PdGaO2 in R-3m, (11-20) surface, 5.9 Å film / PBEsol / computed energy band gap: 0.2 eV
Bi₂SrO₄ in R3̄m, No. 166 / LAK / computed energy band gap: 2.7 eV
Ruddlesden-Popper ZrBa₂O₄(100) in I4/mmm, No. 139, 8.3-Å-thick slab / r2SCAN+D3(BJ)-ATM / computed energy band gap: 3.2 eV
NiCoLaP₂ in I4̄m2, No. 119 / HSE12 / computed energy band gap: 0.0 eV
CrRb₃H₆(110) in Fm3̄m, No. 225, 12.3-Å-thick slab / HSE06 / computed energy band gap: 3.5 eV
Sn₂Cu₃Pd₃ in Pmmm, No. 47 / HISS / computed energy band gap: 0.0 eV
CdInSbSe, (11-20) film, about 9 Å thick (on the ordered crystal's own axes) / HSE06 / computed energy band gap: 1.8 eV
ordered Ba₀.₅Sr₃.₅PbTe₅ in Amm2, No. 38 / HSE06 / computed energy band gap: 1.9 eV
Ag6SnSb in P-6m2 / r2SCAN-L / computed energy band gap: 0.0 eV
SnTaTi(001) in I4/mmm, No. 139, 7.3-Å-thick slab / PBEsol+DMFT / computed energy band gap: 0.0 eV
Ni₄HfMg₃(110) in P4/mmm, No. 123, 8.7-Å-thick slab / PBEsol / computed energy band gap: 0.0 eV
Bi₂O₂Se(100) in C2/c, No. 15, 4.1-Å-thick slab / vdW-DF2 / computed energy band gap: 1.8 eV